Simulation summary

[r2SCAN+rVV10] Si(100)-(2×1), with one H on each dimer atom, reaction Si-H* + Ru(PhEt)(Et-chd) → Si-Ru(Et-chd)(PhEt·H)* (Ru(PhEt)(Et-chd) = (1-ethyl-1,4-cyclohexadiene)(ethylbenzene)ruthenium), 1.18 nm² cell (remark: this method missed its lab check on barriers; a higher saddle may lie on the way; a lower path may exist; crowded by its periodic images): activation barrier relative to the adsorbed state = 1.15 eV, TS energy relative to separated reactants = 0.51 eV
[rev-vdW-DF2//r2SCAN+rVV10] α-cristobalite SiO2(101) with 4.9 single silanols per nm², etch step (*O)3Si(NH2) + HF(g) → (*O)2SiF(NH2) + *OH (HF breaking the Si-O back bond), 1.63 nm² cell (remark: r2SCAN+rVV10 missed its lab check on barriers; a higher saddle may lie on the way): E_a (from the adsorbed state) = 1.42 eV, barrier height relative to the separated reactants = 0.61 eV, ΔE‡_rev = 0.27 eV